hydroxyl-covered (0001) face of alpha-Al₂O₃ bearing 15.3 bridged OH groups per square nanometre, F atom (in HF, which has no bond to the surface; bonded to H; accepting 2 H bonds from O, donating an H bond to O) of reacted F2 (split into F (on O) and HF (with H from the slab, with no bond to the surface)), coverage 0.73 per nm² by PBEsol ΔSCF on r2SCAN+rVV10 geometries (remark: not checked against measurements; other products may be lower) -> core-level F 1s binding-energy shift (relative to F bonded to F in gaseous F2) -7.13 eV
Si(100)-(2×1), with one Cl on each dimer atom, F atom (bonded to Si of the surface; 1.4 Å below the adsorbate-free surface's top heavy atom) of reacted XeF2 (split into Xe (with no bond to the surface) and 2 × F (on Si)), coverage 0.85 per nm² by PBEsol ΔSCF on r2SCAN+rVV10 geometries (remark: not checked against measurements; other products may be lower) -> core-level F 1s binding-energy shift (relative to F bonded to Xe in gaseous XeF2) -0.01 eV
TiN(111), with a full layer of O in the places of the next N, and H on one O in three, F atom (bonded to Ti of the surface; one of 2 alike) of reacted XeF2 (split into Xe (with no bond to the surface) and 2 × F (on Ti)), coverage 1.08 per nm² by r2SCAN ΔSCF on r2SCAN+rVV10 geometries (remark: not checked against measurements; an idealized termination; other products may be lower) -> core-level F 1s binding-energy shift (relative to F bonded to Xe in gaseous XeF2, after adding the adsorbate-free surface's work function) -3.11 eV, initial-state part of the F 1s shift (relative to F bonded to Xe in gaseous XeF2, after adding the adsorbate-free surface's work function) -1.16 eV, final-state (screening) part of the F 1s shift (relative to F bonded to Xe in gaseous XeF2, after adding the adsorbate-free surface's work function) -1.95 eV
pristine (1̄11) facet of m-ZrO₂, F atom (in C4F4; bonded to C; F-C 1.30 Å) of reacted hexafluorobutadiene (split into C4F4 (on O and Zr) and 2 × F (on Zr)), coverage 0.75 per nm² by PBEsol ΔSCF on r2SCAN+rVV10 geometries (remark: not checked against measurements; other products may be lower) -> core-level F 1s binding-energy shift (relative to F bonded to C in gaseous C4F6, 1.31 Å from its heavy neighbour) -1.52 eV
clean (0001) surface of ruthenium, F atom (in F3S; bonded to S; F-S 1.69 Å) of reacted SF4 (split into F3S (on Ru) and F (on Ru)), coverage 0.99 per nm² by PBEsol ΔSCF on r2SCAN+rVV10 geometries (remark: not checked against measurements; other products may be lower) -> core-level F 1s binding-energy shift (relative to F bonded to S in gaseous SF4, the mean over its unlike such atoms, after adding the adsorbate-free surface's work function) -4.99 eV
OH-terminated m-HfO₂(1̄11) (terminal OH: 2.3 nm⁻², bridging OH: 2.3 nm⁻²), F atom (in F5W; bonded to W, and to Hf of the surface; F-W 2.11 Å, F-surface Hf 2.09 Å) of the adsorbed product of the step O-H* + WF6 → O-WF5* + HF, coverage 0.76 per nm² by HSE06 ΔSCF on r2SCAN+rVV10 geometries (remark: not checked against measurements; the product may have lower forms) -> core-level F 1s binding-energy shift (relative to F bonded to W in gaseous WF6) -3.18 eV
alpha-quartz silica, Zr-F pair (Zr_Si–F_O), charge +1, atom: F with 1 Si at 1.59 Å, part of the defect by PBEsol ΔSCF on r2SCAN geometries (remark: such values missed their lab check, which had only other elements) -> core-level F 1s binding-energy shift (relative to F on O's site at charge +1) -3.12 eV
bare amorphous InGaZnO₄ substrate, F atom (bonded to B, and to Zn of the surface) of intact adsorbed BF3, coverage 0.86 per nm² by HSE06 ΔSCF on r2SCAN+rVV10 geometries (remark: not checked against measurements; one small patch, and a learned potential made the glass) -> core-level F 1s binding-energy shift (relative to F bonded to B in gaseous BF3) -3.08 eV
a-Si₃N₄ with 4.3 NH₂/nm² and 4.3 NH/nm², F atom (bonded to Si; F-Si 1.62 Å) of intact adsorbed SiF4, coverage 0.86 per nm² by HSE06 ΔSCF on r2SCAN+rVV10 geometries (remark: not checked against measurements; one small patch, and a learned potential made the glass; the surface is metastable, as it has a lower form; at best metastable, as a reacted form is lower) -> core-level F 1s binding-energy shift (relative to F bonded to Si in gaseous SiF4) -4.48 eV
pristine C54 TiSi₂(001), F atom (bonded to Mo, and to 2 Ti of the surface) of intact adsorbed MoF6, coverage 0.64 per nm² by PBEsol ΔSCF on r2SCAN+rVV10 geometries (remark: not checked against measurements; the thin slab distorts; the surface is metastable, as it has a lower form; partly dissociated, with a bond stretched by over 18%; at best metastable, as a reacted form is lower; a bond of the surface opens) -> core-level F 1s binding-energy shift (relative to F bonded to Mo in gaseous MoF6, after adding the adsorbate-free surface's work function) -3.87 eV
clean (111) surface of iridium, F atom (bonded to Mo, and to Ir of the surface; one of 3 alike) of intact adsorbed MoF6, coverage 0.98 per nm² by RPBE ΔSCF on r2SCAN+rVV10 geometries (remark: not checked against measurements; partly dissociated, with a bond stretched by over 18%) -> core-level F 1s binding-energy shift (relative to F bonded to Mo in gaseous MoF6, after adding the adsorbate-free surface's work function) -4.55 eV